transition-state theory on ωB97M-V//r2SCAN+rVV10 gives the ligand transfer F* + AlCl2(CH3) → Cl* + AlFCl(CH3), which hands Cl to a top Si atom (originally bonded to 3 O and 1 F) on amorphous SiO$_2$ (4.1 F nm⁻²) (cell area 1.45 nm²) (remark: r2SCAN+rVV10 missed its lab check on barriers; a higher saddle may lie on the way; one patch of a glass that a learned potential made; the products lie above the transition state; the surface is metastable, as it has a lower form) a base-10 logarithm of the forward rate per unoccupied site in s⁻¹, from the gas at 1 Torr, 150 °C of -2.8, a base-10 logarithm of the forward rate per unoccupied site in s⁻¹, from the gas at 1 Torr, 250 °C of -2.2, a base-10 logarithm of the forward rate per unoccupied site in s⁻¹, from the gas at 1 Torr, 350 °C of -1.8, a log10(k/s⁻¹) from the adsorbed state at 150 °C of -0.3, a log10(k/s⁻¹) from the adsorbed state at 250 °C of 2.0 and a log10(k/s⁻¹) from the adsorbed state at 350 °C of 3.7.